We ran r²SCAN on a neutral oxygen vacancy defect (v$_{O}$) in Al$_2$CuLa$_3$O$_9$ (#165) and found that its vacancy-induced change in total magnetic moment is 2.23 μ_B.
When a neutral aluminum vacancy defect (v$_{Al}$) in AlAg$_2$Zr$_2$ (#139) is calculated with r²SCAN, the vacancy-induced change in total magnetic moment is 0.00 μ_B.